Relaxed structures from a DFT study of these cases:
- C on O's site with added H near the interface of amorphous Al2O3 on amorphous InGa3Zn2O8
- C on O's site near the interface of amorphous Al2O3 on amorphous InGa3Zn2O8

They can include metastable forms and reference structures, such as a clean host or a free molecule. Learned potentials proposed many of the starting structures, and made any amorphous part.

A periodic cell (Al52CGa30HIn10O157Zn20, charge -1), relaxed in r2SCAN:
271
Lattice="11 0 0 0 11 0 0 0 25.3497" pbc="T T T"
Ga 8.373 3.946 0.241
O 7.882 9.381 0.264
O 0.317 9.93 0.332
In 2.548 3.936 0.413
Zn 7.541 0.332 0.691
Zn 3.62 0.664 0.695
O 5.618 7.234 0.791
Ga 5.558 5.281 0.984
Ga 9.607 9.107 0.96
Ga 3.46 7.386 1.104
O 5.8 3.216 1.209
O 3.696 5.498 1.205
O 8.923 5.517 1.161
In 10.963 6.213 1.232
O 1.524 7.74 1.243
O 8.996 2.862 1.618
O 2.994 2.313 1.659
Zn 10.952 2.944 1.706
O 0.377 1.051 1.767
O 3.343 10.139 1.84
Zn 1.496 9.688 1.948
O 6.263 0.345 2.166
O 8.996 10.56 2.176
O 0.755 4.567 2.385
O 9.872 7.803 2.36
Ga 5.998 2.09 2.606
O 5.989 5.536 2.846
Zn 8.294 6.408 2.807
O 3.937 7.875 2.918
Ga 10.324 0.406 3.138
O 7.244 8.007 3.226
Zn 8.662 3.599 3.328
Ga 2.811 2.051 3.447
Ga 5.61 7.282 3.465
In 7.292 10.041 3.48
O 0.395 9.855 3.625
Ga 3.898 9.904 3.598
O 4.633 2.576 3.845
Zn 4.717 4.593 3.906
O 7.208 2.378 3.986
O 1.051 6.856 4.019
Ga 10.708 8.103 3.997
Ga 1.328 4.937 4.121
O 2.855 0.401 4.169
O 9.915 1.837 4.249
O 8.69 5.198 4.309
O 1.751 3.033 4.531
O 5.478 9.98 4.566
Zn 2.854 7.279 4.654
O 3.144 5.297 4.785
O 8.558 10.652 5.049
Zn 1.631 10.379 5.168
Ga 8.239 1.483 5.299
O 5.171 7.329 5.31
O 3.132 9.07 5.305
Ga 5.536 2.492 5.543
O 5.881 4.319 5.607
O 9.881 7.925 5.604
Zn 10.666 2.97 5.7
O 0.537 4.737 5.838
In 7.792 5.01 6.228
Ga 4.954 9.04 6.206
O 6.67 1.348 6.416
Zn 4.77 5.854 6.445
O 8.784 2.891 6.471
O 4.009 2.381 6.623
In 2.366 3.765 6.621
Zn 10.724 6.328 6.632
O 0.443 10.286 6.608
In 8.875 9.385 6.707
O 0.753 2.368 7.243
O 6.764 9.027 7.201
O 1.386 7.124 7.326
O 9.188 5.674 7.525
O 4.562 10.493 7.602
Zn 1.383 0.566 7.723
O 6.266 5.959 7.702
Ga 0.859 8.795 7.679
O 3.627 5.013 7.818
Ga 4.365 1.364 8.098
O 4.24 7.965 8.18
In 7.759 2.205 8.283
Ga 6.469 10.523 8.331
O 8.412 10.953 8.252
O 10.116 8.78 8.388
Zn 2.792 6.625 8.684
O 2.03 9.741 8.733
Ga 5.367 4.732 8.944
O 5.996 1.217 8.974
O 2.765 1.317 8.964
Ga 0.098 2.628 8.994
O 7.039 3.951 9.14
In 6.171 7.555 9.123
Ga 3.863 9.479 9.189
Zn 8.734 5.066 9.32
O 0.033 0.768 9.536
O 9.395 3.004 9.47
O 1.397 3.818 9.475
O 4.489 3.173 9.728
O 8.03 7.202 9.897
Ga 9.78 7.766 9.883
O 5.795 9.62 9.898
Ga 9.457 10.803 9.854
H 5.144 2.631 10.204
O 4.965 6.053 10.182
O 10.264 6.062 10.254
Zn 1.731 10.974 10.268
Ga 2.754 2.955 10.439
O 1.952 7.009 10.423
O 8.179 0.695 10.846
O 10.043 9.366 10.953
In 0.943 5.238 11.127
O 3.135 9.674 11.081
O 2.184 1.49 11.441
Zn 6.508 10.875 11.51
In 8.999 2.503 11.626
O 2.736 4.271 11.778
Zn 8.093 6.452 11.778
Ga 2.384 8.088 11.837
O 10.954 3.292 11.929
O 5.125 1.169 12.029
O 8.47 4.616 12.059
Ga 5.036 5.947 12.058
O 6.321 7.297 12.108
Zn 3.528 0.22 12.418
Ga 0.924 1.546 12.795
Ga 10.075 9.138 12.847
O 3.64 7.225 12.883
O 10.145 1.055 12.978
O 8.695 7.933 12.987
O 0.797 8.272 12.983
Ga 5.806 2.504 13.151
O 0.485 5.59 13.24
O 7.674 2.414 13.329
C 5.529 4.436 13.261
O 1.863 10.988 13.429
Zn 3.548 4.036 13.511
Ga 6.912 8.321 13.515
O 6.661 10.17 13.459
Al 0.01 3.971 13.596
Al 7.976 4.193 13.694
O 1.28 2.823 14.067
Al 0.627 6.987 14.259
O 9.86 9.977 14.493
O 9.572 3.826 14.575
O 7.664 5.643 14.699
Al 3.73 7.463 14.697
Ga 9.65 0.842 14.761
O 5.481 1.574 14.892
O 5.824 7.564 14.878
Al 6.487 0.071 15.008
Al 5.84 5.504 15.003
O 3.379 9.265 14.996
Al 2.023 10.461 15.085
O 2.046 6.829 15.214
O 4.132 5.822 15.259
O 10.324 7.25 15.402
O 3.227 3.486 15.522
O 8.065 0.529 15.748
Al 1.552 2.554 15.855
Al 2.571 5.213 15.932
Al 8.676 6.572 15.876
O 2.375 0.961 15.961
O 10.661 1.863 16.036
O 8.258 8.345 16.009
Al 10.025 8.949 15.999
Al 4.796 2.779 16.066
O 0.768 9.654 16.058
O 0.876 4.299 16.173
O 5.817 9.905 16.17
O 5.936 4.133 16.276
Al 9.929 3.59 16.408
Al 6.513 8.197 16.599
Al 4.18 9.465 16.582
O 9.124 5.175 16.916
O 8.193 2.913 16.978
O 6.983 6.423 17.082
O 4.348 7.823 17.113
Al 7.385 4.505 17.265
Al 8.055 1.241 17.411
O 4.457 2.007 17.591
O 3.058 10.251 17.594
O 2.726 5.405 17.67
O 1.699 2.536 17.796
Al 1.312 9.642 17.756
Al 2.844 1.066 17.873
O 10.312 9.105 18.074
O 10.438 3.47 18.243
Al 1.276 4.376 18.231
Al 3.113 7.072 18.157
O 1.591 7.99 18.237
O 6.633 0.623 18.26
O 6.897 8.63 18.325
O 9.453 0.778 18.423
Al 0.047 1.794 18.485
O 1.025 0.196 18.581
O 0.223 5.764 18.596
Al 7.372 6.944 18.831
Al 9.556 5.087 18.92
Al 10.9 7.463 18.927
O 7.607 4.812 19.027
O 9.111 6.927 19.048
Al 5.284 1.615 19.158
Al 6.499 10.104 19.315
Al 9.559 10.226 19.318
O 3.577 0.975 19.618
O 4.892 9.392 19.745
O 3.607 6.865 19.822
O 1.974 4.268 20.034
O 6.115 6.526 20.038
O 6.075 2.985 20.098
O 0.576 1.893 20.23
O 8.057 10.008 20.204
Al 1.08 0.161 20.468
Al 6.307 4.78 20.459
O 5.895 0.541 20.596
O 2.244 9.787 20.601
O 9.861 4.771 20.667
O 0.308 7.564 20.659
Al 5.037 7.859 20.698
Al 3.913 10.539 20.669
Al 3.033 5.511 20.776
O 10.532 10.338 20.766
Al 1.39 3.063 21.204
O 4.481 4.662 21.376
Al 6.677 1.916 21.452
Al 0.131 5.888 21.49
Al 1.859 8.175 21.538
O 6.363 8.536 21.748
O 1.891 6.257 21.901
O 3.693 8.214 21.945
Al 7.71 9.565 21.895
O 8.358 2.376 21.991
O 7.296 4.926 22.023
O 2.779 2.485 22.235
Al 8.993 4.255 22.151
O 1.114 0.413 22.276
O 0.465 3.964 22.381
O 4.043 10.985 22.475
Al 4.227 3.442 22.637
Al 10.736 10.191 22.592
O 9.211 9.076 22.731
O 5.725 2.508 22.835
O 9.908 6.084 22.771
O 7.223 0.084 22.882
Al 2.587 0.86 23.038
O 0.935 8.848 23.06
Al 6.671 5.798 23.448
Al 8.53 1.35 23.461
O 5.096 6.415 23.52
Al 4.304 7.938 23.542
Al 5.49 10.827 23.535
Al 9.344 7.502 23.57
O 10.05 0.493 23.894
O 9.331 3.841 23.965
Al 0.102 3.996 24.066
O 7.681 7.127 24.085
O 5.457 9.185 24.212
O 4.115 3.53 24.408
O 2.181 0.581 24.703
O 2.987 8.059 24.716
Al 5.775 2.644 24.759
O 6.699 4.605 24.839
Al 1.163 8.426 24.813
O 5.185 0.907 24.902
O 7.601 1.936 24.868
O 0.987 5.193 25.005
O 10.364 7.743 25.014
O 0.573 2.635 25.097
Al 6.661 8.214 25.097
Al 0.47 0.787 25.247

A periodic cell (Al52CGa30HIn10O157Zn20, charge +4, net moment 1 μB), relaxed in r2SCAN:
271
Lattice="11 0 0 0 11 0 0 0 25.3497" pbc="T T T"
O 7.841 9.346 0.191
O 0.257 9.849 0.337
Ga 8.256 4.019 0.362
O 5.43 7.138 0.386
In 2.482 3.834 0.546
Zn 7.519 0.255 0.667
Zn 3.588 0.57 0.659
Ga 9.547 9.054 0.938
Ga 5.48 5.232 0.953
Ga 3.372 7.307 1.026
O 5.898 3.183 1.214
O 3.636 5.428 1.216
O 8.909 5.543 1.157
O 1.468 7.684 1.202
In 10.961 6.167 1.28
O 8.932 2.853 1.626
O 3.032 2.186 1.689
O 3.262 10.03 1.748
O 0.341 0.946 1.816
Zn 10.876 2.811 1.754
Zn 1.414 9.633 1.944
O 8.953 10.529 2.116
O 6.232 0.331 2.15
O 0.773 4.417 2.328
O 9.842 7.775 2.342
Ga 6.027 2.062 2.631
O 5.982 5.552 2.76
Zn 8.26 6.419 2.788
O 3.928 7.766 2.792
O 7.183 8.015 2.947
Ga 10.243 0.313 3.197
Zn 8.673 3.622 3.341
Ga 5.604 7.302 3.424
In 7.266 10.009 3.437
Ga 2.825 1.958 3.476
Ga 3.841 9.832 3.467
O 0.354 9.783 3.631
O 4.641 2.543 3.861
Zn 4.767 4.572 3.874
O 0.941 6.689 3.864
O 7.242 2.409 3.992
Ga 10.684 8.027 3.976
Ga 1.269 4.796 4.076
O 2.867 0.303 4.176
O 9.963 1.861 4.268
O 8.725 5.238 4.288
Zn 2.771 7.124 4.352
O 5.424 9.716 4.385
O 1.751 2.935 4.565
O 3.118 5.206 4.706
O 8.678 10.661 4.879
O 2.979 8.878 5.08
Zn 1.591 10.281 5.139
O 5.244 7.221 5.246
Ga 8.302 1.488 5.258
Ga 5.545 2.445 5.534
O 5.935 4.277 5.587
O 9.981 7.93 5.641
Zn 10.769 2.854 5.776
O 0.522 4.683 5.832
Ga 4.665 8.869 6.01
O 6.663 1.115 6.157
In 7.841 4.993 6.177
Zn 4.846 5.807 6.414
O 8.745 2.884 6.529
In 2.461 3.872 6.52
Zn 10.724 6.287 6.605
In 9.092 9.529 6.644
O 4.101 2.502 6.722
O 0.463 10.283 6.657
O 4.586 10.472 7.013
O 7.08 9.098 7.196
O 0.982 2.395 7.343
O 9.146 5.749 7.528
O 1.271 7.084 7.475
Ga 6.373 10.79 7.491
Zn 1.576 0.539 7.672
O 6.326 5.891 7.749
O 3.632 5.137 7.775
O 4.249 8.064 7.836
Ga 0.783 8.77 7.771
O 8.743 0.229 8.006
Ga 4.481 1.948 8.415
In 8.086 2.233 8.481
O 10.05 8.93 8.547
Zn 2.857 6.797 8.62
O 6.178 1.27 8.729
Ga 3.886 9.822 8.679
In 6.222 7.801 8.798
O 2.019 9.636 8.775
O 3.179 0.794 8.876
Ga 5.305 4.909 8.998
Ga 0.351 2.739 9.062
Zn 8.866 5.225 9.331
O 9.664 3.278 9.491
O 7.109 4.076 9.475
O 5.599 9.775 9.528
O 0.21 0.913 9.647
Ga 9.618 10.868 9.647
O 4.521 3.318 9.675
O 1.589 3.959 9.662
Ga 9.483 7.935 10.021
O 4.894 6.378 10.055
O 7.761 7.288 10.147
Zn 1.871 0.134 10.286
H 7.152 3.926 10.449
O 10.144 6.289 10.415
Zn 6.411 0.255 10.534
O 8.31 1.013 10.511
O 2.144 7.022 10.525
Ga 3.008 3.346 10.699
O 9.842 9.536 10.995
In 0.876 5.444 11.104
O 2.993 9.903 11.186
O 2.513 1.761 11.477
In 9.32 2.552 11.624
Ga 4.285 6.288 11.786
Ga 2.199 8.397 11.761
O 3.192 4.72 11.94
O 0.176 3.57 12.025
O 8.162 4.305 12.006
Zn 7.651 6.394 11.973
O 5.517 0.686 12.177
Zn 3.719 0.183 12.43
O 5.858 6.038 12.716
Ga 1.189 1.662 12.796
Ga 9.941 9.271 12.831
O 10.426 1.142 12.874
O 3.507 7.636 12.866
O 8.377 8.181 12.945
O 0.693 8.506 12.934
O 0.772 5.828 13.241
O 5.192 3.182 13.411
O 2.113 0.21 13.554
O 8.044 2.072 13.63
Ga 6.41 1.134 13.684
Al 0.353 4.215 13.729
Al 8.09 4.028 13.775
Zn 3.375 4.098 13.777
C 6.017 3.937 13.882
O 1.66 2.986 14.017
Al 0.81 7.258 14.226
O 7.842 5.807 14.304
Ga 7.262 8.815 14.252
O 9.754 4.058 14.38
O 9.695 10.124 14.461
O 6.761 10.508 14.511
Ga 9.541 1.068 14.613
Al 5.954 5.958 14.558
Al 3.781 7.69 14.675
O 4.106 5.796 14.791
O 5.715 7.813 14.817
O 10.392 7.593 15.212
O 3.562 9.487 15.171
Al 2.207 10.649 15.188
O 2.152 7.093 15.31
O 5.509 1.434 15.396
Al 8.89 6.7 15.423
O 10.742 2.111 15.802
O 3.297 3.629 15.817
O 0.876 4.514 15.813
Al 1.514 2.748 15.894
O 8.009 8.191 15.918
Al 2.669 5.445 15.98
Al 10.145 9.233 15.988
O 0.854 9.861 16.016
O 8.444 0.652 16.101
O 2.576 1.214 16.063
Al 4.156 2.153 16.233
Al 10.021 3.883 16.174
Al 6.683 0.256 16.252
O 8.034 3.297 16.27
O 6.37 5.92 16.411
O 9.2 5.499 16.662
Al 6.243 7.763 16.727
Al 4.189 9.473 16.847
Al 7.552 4.799 17.005
O 4.313 7.721 17.023
O 5.892 9.835 17.033
Al 8.426 1.9 17.402
O 2.832 5.553 17.728
O 2.965 10.31 17.704
O 6.792 1.337 17.803
Al 1.224 9.659 17.786
O 1.514 2.77 17.867
O 10.268 9.191 17.9
O 4.22 1.929 17.981
O 9.872 3.335 17.991
Al 2.617 1.069 18.254
O 1.567 7.974 18.262
O 6.768 7.902 18.406
O 0.887 0.313 18.454
O 9.409 0.959 18.544
Al 1.669 4.486 18.536
O 0.265 5.534 18.543
Al 3.256 7.251 18.462
Al 10.917 1.925 18.575
O 7.698 4.863 18.748
Al 9.586 4.97 18.931
Al 5.593 1.513 19.047
Al 10.973 7.296 18.95
O 9.215 6.827 19.167
Al 9.468 10.318 19.18
Al 7.478 6.605 19.311
Al 6.172 9.367 19.356
O 4.41 8.716 19.486
O 7.887 9.969 19.828
O 5.346 10.963 19.818
O 2.813 0.833 20.011
O 3.541 6.5 20.043
O 0.366 1.942 20.268
O 6.236 2.669 20.313
O 1.967 4.166 20.27
O 6.076 6.112 20.275
Al 1.073 0.167 20.416
O 1.986 9.564 20.507
Al 3.696 10.265 20.488
O 9.851 4.661 20.65
O 0.348 7.323 20.673
O 10.419 10.341 20.658
Al 6.053 4.446 20.841
Al 4.902 7.458 20.918
Al 2.968 5.336 21.149
O 6.335 8.575 21.114
Al 1.271 2.898 21.358
O 4.388 4.344 21.562
Al 0.106 5.76 21.596
Al 1.741 8.111 21.6
Al 7.656 9.618 21.591
Al 6.89 1.807 21.784
O 3.559 8.268 21.952
O 8.532 2.358 22.127
O 7.292 4.724 22.134
O 0.998 0.37 22.216
Al 9.054 4.219 22.194
O 1.816 6.151 22.173
O 6.879 0.087 22.347
O 3.951 10.91 22.327
O 2.612 2.403 22.456
O 0.284 3.88 22.453
Al 10.619 10.196 22.509
O 9.057 9.094 22.59
Al 4.129 3.173 22.839
O 9.768 5.987 22.768
O 5.148 6.557 22.845
O 5.716 2.418 22.937
Al 2.492 0.675 22.999
O 0.769 8.813 23.031
Al 6.62 5.789 23.405
Al 5.374 10.807 23.38
Al 9.277 7.513 23.496
Al 4.226 7.916 23.527
Al 8.952 1.84 23.78
O 7.598 7.149 23.947
O 10.092 0.515 23.976
O 5.485 9.138 23.963
O 9.34 3.651 24.122
Al 0.13 3.926 24.184
O 4.118 3.438 24.557
O 2.896 7.98 24.648
O 2.144 0.405 24.673
O 5.142 0.775 24.849
O 7.557 1.825 24.848
Al 5.764 2.496 24.839
O 6.648 4.672 24.829
Al 1.058 8.377 24.788
O 0.977 5.155 25.044
O 10.274 7.697 24.96
Al 6.623 8.228 24.993
O 0.62 2.545 25.154
Al 0.483 0.677 25.303

A periodic cell (Al52CGa30HIn10O157Zn20, charge +4, net moment 1 μB), relaxed in r2SCAN:
271
Lattice="11 0 0 0 11 0 0 0 25.3497" pbc="T T T"
O 7.832 9.362 0.184
O 0.247 9.861 0.321
Ga 8.259 4.058 0.367
O 5.419 7.146 0.361
In 2.469 3.847 0.558
Zn 7.503 0.266 0.672
Zn 3.584 0.597 0.659
Ga 9.538 9.069 0.931
Ga 5.47 5.241 0.951
Ga 3.369 7.321 0.999
O 5.888 3.2 1.215
O 3.627 5.445 1.206
O 8.908 5.575 1.177
O 1.466 7.701 1.191
In 10.966 6.183 1.31
O 8.922 2.895 1.637
O 3.027 2.202 1.697
O 3.253 10.048 1.729
O 0.334 0.955 1.795
Zn 10.861 2.817 1.763
Zn 1.405 9.654 1.927
O 8.938 10.545 2.109
O 6.218 0.352 2.16
O 0.782 4.411 2.331
O 9.833 7.803 2.343
Ga 6.027 2.087 2.636
O 5.98 5.57 2.75
Zn 8.259 6.452 2.816
O 3.926 7.787 2.758
O 7.168 8.041 2.939
Ga 10.235 0.331 3.175
Zn 8.655 3.696 3.342
Ga 5.594 7.317 3.41
Ga 3.832 9.848 3.444
In 7.249 10.029 3.443
Ga 2.83 1.978 3.484
O 0.345 9.805 3.613
O 0.907 6.684 3.834
O 4.641 2.57 3.866
Zn 4.767 4.603 3.877
O 7.248 2.455 3.974
Ga 10.681 8.051 3.975
Ga 1.268 4.787 4.085
O 2.872 0.318 4.167
O 9.987 1.873 4.239
O 8.7 5.286 4.332
Zn 2.752 7.12 4.281
O 5.399 9.729 4.39
O 1.756 2.932 4.59
O 3.102 5.216 4.68
O 8.656 10.695 4.874
O 2.923 8.877 5.026
Zn 1.574 10.315 5.112
Ga 8.321 1.536 5.218
O 5.184 7.226 5.215
Ga 5.526 2.498 5.545
O 5.923 4.313 5.596
O 10.005 7.978 5.652
Zn 10.749 2.866 5.798
O 0.527 4.689 5.839
Ga 4.574 8.852 5.979
O 6.67 1.183 6.139
In 7.823 5.015 6.249
Zn 4.811 5.828 6.42
O 8.781 2.902 6.486
In 2.455 3.858 6.541
Zn 10.721 6.298 6.582
In 9.108 9.586 6.643
O 4.1 2.477 6.745
O 0.489 10.292 6.657
O 4.519 10.456 6.988
O 7.085 9.181 7.193
O 0.968 2.384 7.364
Ga 6.298 10.824 7.352
O 1.25 7.068 7.514
O 9.168 5.809 7.557
Zn 1.614 0.546 7.652
O 6.316 6.029 7.689
O 3.64 5.106 7.774
O 4.178 8.063 7.789
Ga 0.795 8.77 7.755
O 8.87 0.283 7.986
Ga 4.5 1.946 8.45
In 8.041 2.203 8.435
O 10.06 8.926 8.547
Zn 2.864 6.742 8.602
O 6.154 1.14 8.726
In 6.17 7.859 8.72
Ga 3.848 9.813 8.679
O 1.994 9.637 8.798
O 3.169 0.799 8.888
Ga 5.478 4.86 8.987
Ga 0.338 2.69 9.091
O 7.14 3.982 9.068
Zn 8.802 5.048 9.261
O 9.644 3.179 9.541
O 5.454 9.674 9.636
Ga 9.647 10.799 9.635
O 0.201 0.901 9.748
O 4.546 3.312 9.691
O 1.585 3.928 9.665
O 4.949 6.329 10.044
Ga 9.51 7.879 9.985
O 7.708 7.591 10.123
Zn 1.868 0.129 10.301
Zn 6.401 0.137 10.522
O 9.967 6.174 10.481
O 2.112 6.993 10.524
O 8.302 0.827 10.56
Ga 3.029 3.333 10.693
In 0.823 5.418 11.035
O 9.947 9.456 11.002
O 2.937 9.893 11.234
O 2.552 1.755 11.515
In 9.325 2.335 11.622
Ga 4.258 6.263 11.746
Ga 2.174 8.369 11.771
O 3.191 4.705 11.943
Zn 7.253 7.051 11.866
O 0.118 3.524 11.964
H 8.798 4.847 11.954
O 5.568 0.595 12.217
O 8.26 4.085 12.212
Zn 3.763 0.129 12.44
O 5.861 6.118 12.7
Ga 1.256 1.591 12.841
Ga 9.97 9.296 12.842
O 10.494 1.053 12.937
O 3.504 7.613 12.859
O 8.322 8.294 12.988
O 0.693 8.476 12.973
O 0.765 5.788 13.208
O 5.2 3.161 13.363
O 2.19 0.186 13.617
Al 0.336 4.159 13.605
Ga 6.435 1.071 13.725
O 8.096 1.964 13.68
Zn 3.38 4.1 13.773
C 6.03 3.865 13.884
O 1.64 2.993 14.023
Al 8.115 3.863 14.075
Al 0.824 7.201 14.224
O 9.842 4.055 14.444
O 7.851 5.719 14.378
Ga 7.288 8.837 14.392
Al 5.984 5.918 14.536
O 9.698 10.075 14.524
O 6.722 10.492 14.644
Ga 9.596 1.016 14.681
Al 3.804 7.67 14.67
O 4.133 5.776 14.779
O 5.74 7.776 14.854
O 10.411 7.545 15.224
O 3.623 9.459 15.213
Al 2.273 10.623 15.25
O 2.174 7.058 15.303
O 5.544 1.472 15.424
Al 8.91 6.652 15.438
O 10.788 2.091 15.848
O 3.327 3.619 15.806
Al 1.554 2.739 15.909
O 0.951 4.506 15.951
Al 2.705 5.427 16.005
O 8.009 8.107 15.98
Al 10.223 9.179 16.017
O 0.902 9.832 16.045
O 8.456 0.665 16.143
O 2.61 1.215 16.088
O 8.017 3.319 16.13
Al 10.169 3.933 16.214
Al 6.692 0.304 16.336
Al 4.184 2.158 16.26
O 6.329 5.828 16.426
O 9.232 5.479 16.701
Al 6.227 7.621 16.748
Al 4.238 9.458 16.902
Al 7.572 4.773 16.997
O 4.343 7.698 17.041
O 5.903 9.922 17.193
Al 8.478 1.942 17.4
O 2.982 10.31 17.7
O 6.827 1.45 17.831
O 2.877 5.545 17.753
Al 1.262 9.643 17.829
O 1.534 2.754 17.898
O 10.301 9.157 17.92
O 4.236 1.936 18.005
O 9.842 3.312 17.972
Al 2.636 1.069 18.273
O 1.589 7.947 18.265
O 6.76 7.863 18.401
O 0.904 0.303 18.465
O 9.431 0.952 18.54
Al 1.686 4.486 18.535
O 0.266 5.516 18.55
Al 3.279 7.245 18.485
Al 10.938 1.907 18.576
O 7.707 4.842 18.738
Al 9.583 4.97 18.941
Al 10.977 7.288 18.95
Al 5.609 1.531 19.075
O 9.216 6.817 19.176
Al 9.48 10.315 19.177
Al 7.481 6.589 19.322
Al 6.172 9.389 19.285
O 4.407 8.724 19.458
O 7.891 9.967 19.795
O 5.356 10.976 19.834
O 2.821 0.828 20.026
O 3.556 6.508 20.068
O 0.371 1.947 20.273
O 6.234 2.683 20.341
O 1.97 4.183 20.279
O 6.08 6.099 20.278
Al 1.078 0.169 20.423
O 1.981 9.56 20.482
Al 3.707 10.258 20.507
O 9.846 4.653 20.656
O 0.351 7.318 20.669
O 10.42 10.347 20.659
Al 6.041 4.447 20.868
Al 4.919 7.466 20.919
O 6.34 8.58 21.081
Al 2.97 5.347 21.169
Al 1.272 2.913 21.361
O 4.381 4.35 21.587
Al 0.111 5.761 21.605
Al 1.739 8.118 21.595
Al 7.649 9.628 21.563
Al 6.892 1.817 21.801
O 3.568 8.312 21.933
O 8.531 2.375 22.138
O 1.002 0.361 22.219
Al 9.04 4.238 22.204
O 7.282 4.737 22.151
O 1.822 6.177 22.183
O 6.881 0.094 22.34
O 3.954 10.925 22.337
O 2.606 2.408 22.457
O 0.301 3.909 22.459
Al 10.61 10.203 22.508
O 9.046 9.105 22.576
O 9.761 6.001 22.761
O 5.142 6.584 22.825
Al 4.121 3.171 22.854
Al 2.491 0.683 23.002
O 5.712 2.422 22.95
O 0.758 8.816 23.02
Al 6.606 5.81 23.411
Al 5.38 10.825 23.384
Al 9.27 7.528 23.489
Al 4.222 7.945 23.513
Al 8.953 1.858 23.79
O 7.592 7.165 23.942
O 10.091 0.53 23.968
O 5.484 9.154 23.956
O 9.337 3.674 24.124
Al 0.128 3.95 24.19
O 4.11 3.442 24.568
O 2.886 7.995 24.627
O 2.143 0.423 24.675
Al 5.764 2.505 24.849
O 6.645 4.692 24.833
Al 1.044 8.383 24.78
O 5.149 0.782 24.86
O 7.557 1.837 24.854
O 10.262 7.71 24.955
Al 6.617 8.243 24.988
O 0.613 2.562 25.148
O 0.967 5.178 25.057
Al 0.478 0.692 25.294
